Simulation summary

B3LYP-D4/C-PCM gives the second transition state in the aqueous cleavage of the Si-B bond of SiF3-BH3⁻ (a cluster model of boron-doped silicon) by water (3 further explicit waters, in pure water, associative path; at this point: H transfer) a Si–B(leaving group) distance of 2.000 Å and a magnitude of the imaginary wavenumber of 497 cm^-1.
B3LYP-D4/C-PCM predicts that the second transition state in the aqueous cleavage of the Si-B bond of SiF3-BH3⁻ (a cluster model of boron-doped silicon) by OH⁻ (3 further explicit waters, etchant at 1 mol/L, associative path; at this point: H transfer) (remark: continuum solvation is poor at so high a charge) has a Si–B(leaving group) distance of 2.052 Å and a magnitude of the imaginary wavenumber of 1393 cm^-1.